* 4H-SiC [P6_3mc], Ag(Si), 4H polytype, charge -1, spin 1, on the hexagonal site of Si, about C3v symmetry, nucleus: C with 3 Si at 1.83 to 1.84 Å and 1 Ag at 2.14 Å, with the most spin, mean of 3 alike: HSE06 ¹³C hyperfine tensor eigenvalue with the smallest absolute value 4.49 MHz, A(¹³C) principal value (second largest in magnitude) 7.10 MHz, largest-magnitude principal value of the ¹³C hyperfine tensor 57.6 MHz, core spin-polarisation contribution to the ¹³C Fermi contact term -21.3 MHz